DFT results

We ran r2SCAN+rVV10 on the reaction O-H* + O-AlCl2* → (O)2AlCl* + HCl (later ligand exchange; following O-H* + AlCl3 → O-AlCl2* + HCl; the grafted Al is bonded to one O and one OH of the surface) on α-cristobalite SiO2(101) with 4.9 single silanols per nm² (1.63 nm² cell) and found that its transition-state Bader charge of the reacting H atom is 0.42 e, its transition-state Bader charge of the reacting O atom is -1.64 e, its transition-state Bader charge of the reacting Al atom is 2.54 e and its transition-state Bader charge of the reacting Cl atom is -0.45 e.

We ran r2SCAN+rVV10 on the reaction O-H* + HfI4 → O-HfI3* + HI at a full inhibitor layer of aniline (bound by aniline + OH* → C6H6N* + H2O; 4.2 per nm²), less one molecule per cell, on amorphous HfO2 with 6.7 OH per nm² (1.19 nm² cell) (remark: one patch of a glass that a learned potential made) and found that its transition-state Bader charge of the reacting H atom is 0.13 e, its transition-state Bader charge of the reacting Hf atom is 2.28 e and its transition-state Bader charge of the reacting I atom is -0.11 e.

We ran r2SCAN+rVV10 on the reaction N-H* + Hf(NMe2)4 → N-Hf(NMe2)3* + HNMe2 (Hf(NMe2)4 = tetrakis(dimethylamido)hafnium) at a full inhibitor layer of HCOOH (bound by HCOOH + NH2* → CHO2* + NH3; 4.3 per nm²) on amorphous Si3N4 with surface densities of 4.3 NH2 and 4.3 NH per nm² (A = 1.16 nm² per cell) (remark: an unconfirmed saddle; one patch of a glass that a learned potential made; the slab has a lower form) and found that its transition-state Bader charge of the reacting H atom is 0.49 e and its transition-state Bader charge of the reacting Hf atom is 2.41 e.

We ran r2SCAN+rVV10 on the reaction O-H* + Si(nPr)(OMe)3 → O-Si(nPr)(OMe)2* + MeOH (Si(nPr)(OMe)3 = trimethoxy(propyl)silane) on hydroxylated m-ZrO2(-111) with 4.5 bridging OH/nm² (A = 1.33 nm² per cell) and found that its transition-state Bader charge of the reacting H atom is 0.64 e and its transition-state Bader charge of the reacting Si atom is 3.21 e.

We ran r2SCAN+rVV10 on the reaction O-H* + TiCl4 → O-TiCl3* + HCl at a full inhibitor layer of aniline (bound by aniline + OH* → C6H6N* + H2O; 2.7 per nm²), less one molecule per cell, on a-TiO2 with a surface OH coverage of 4.1 per nm² (A = 1.46 nm² per cell) (remark: one patch of a glass that a learned potential made) and found that its transition-state Bader charge of the reacting H atom is 0.53 e, its transition-state Bader charge of the reacting Ti atom is 2.17 e and its transition-state Bader charge of the reacting Cl atom is -0.60 e.